Simulation summary

[DFT-r2SCAN] monoclinic BaPd₂Bi₂ (space group P2₁/m, #11): formation energy = -0.70 eV/atom
[DFT-r2SCAN] triclinic ordered Ba₀.₇₅Sr₀.₂₅Si₂O₂N₂(001) slab (space group P1, #1): surface energy = 0.73 J/m2
[DFT-r2SCAN] CaV3O6 (space group P42/nmc): density = 4.66 g/cm³, energy above competing phases = 37 meV/atom, cohesive energy = 6.12 eV/atom, states at Fermi level = 0.34 per eV per atom
[DFT-HSE06] trigonal Gd₂AsI₂ (space group P3̄m1, #164): theoretical band gap = 0.00 eV
[r2SCAN+rVV10] hexagonal ordered LaI₁.₅Cl₁.₅ (space group P6̄, #174): formation energy = -2.31 eV/atom
[DFT-r2SCAN] rhombohedral Bi₃AsSe₃ (space group R3m, #160): bulk modulus = 30 GPa
[r2SCAN+rVV10] monoclinic Ba₂WO₃F₄ (space group Cc, #9): bulk modulus = 71 GPa
[the study of a defect in HSE06 (with r2SCAN's lattice and size correction)] orthorhombic ZnGaAlO₄ (space group Imma, #74), chromium substituting for gallium (Cr_Ga): defect's donor level by HSE06, below the conduction-band bottom = 3.87 eV, defect's deepest level by HSE06, from the nearer band edge = 1.24 eV
[r2SCAN with spin-orbit coupling] cubic Pb₂MgTeO₆: share of Rashba's pattern in the conduction edge's spins in r2SCAN = 0.00 %, valley splitting of the valence edge in r2SCAN = 0.000 meV
[DFT-r2SCAN] hexagonal PrPdIn(101̄1) slab (space group P6̄2m, #189): surface energy = 1.14 J/m2
[the study of adsorption in HSE06+D4 (starting from r2SCAN+rVV10's structures)] monoclinic BiScSe₃(101̄) slab (space group P2₁/m, #11): adsorption energy of O by HSE06+D4 = 1.33 eV, adsorption energy of S by HSE06+D4 = 0.43 eV, adsorption energy of O less that of S by HSE06+D4 = 0.892 eV
[DFT-r2SCAN] CaFe2O4-type BaLa₂O₄: volume = 18.0 Å³/atom
[r2SCAN+rVV10] hexagonal BaPb₃O₄ (space group P6̄2c, #190), neutral oxygen vacancy (V_O): change of the net moment by a vacancy = 0.00 μB
[r2SCAN+rVV10, without spin-orbit coupling, averaged at 300 K, over all directions] SrHf(BO3)2 (space group R-3): mean hole mass = 2.12 mₑ
[r2SCAN+U] monoclinic Cu₈CoAl₁₅O₃₂ (space group C2/m, #12): bulk modulus = 206 GPa
[DFT-r2SCAN] rhombohedral Ho₃RhO₆(112̄3) slab (space group R3̄, #148) (remark: may be polar): surface energy = 1.55 J/m2
[r2SCAN+rVV10] monoclinic ordered SnTe₀.₂₅Se₀.₇₅(001) slab (space group Pm, #6): surface energy = 0.26 J/m2
[DFT-r2SCAN] monoclinic CuSbTe(100) slab (space group C2/m, #12): adsorption energy of O by r2SCAN = 1.198 eV, adsorption energy of OOH by r2SCAN = 3.72 eV, adsorption energy of O less that of OOH by r2SCAN = -2.53 eV
[r2SCAN+rVV10] tetragonal SrNd₂Se₄(100) slab (space group I4̄2d, #122): surface energy = 0.82 J/m2
[DFT-r2SCAN] triclinic Cu₁₆Ga₁₅WSe₂₄S₈ (space group P1, #1): formation energy = -0.56 eV/atom
[the study of adsorption in HSE06+D4 (starting from r2SCAN's structures)] Al2GeS (space group I-42d), (110) surface: adsorption energy of CO by HSE06+D4 = -0.66 eV
[r2SCAN+rVV10] tetragonal ordered Mg₀.₂₅Cd₀.₅Zn₀.₂₅Se (space group I4̄, #82): volume = 26.2 Å³/atom
[DFT-r2SCAN] monoclinic Ho₃Pd₇Si₄ (space group C2/m, #12): density = 9.54 g/cm³, energy above competing phases = 24 meV/atom, states at Fermi level = 0.42 per eV per atom
[DD-r2SCANH with spin-orbit coupling] monoclinic AgPS₃ (space group C2/m, #12): excess of the least direct gap over the band gap by DD-r2SCANH = 0.30 eV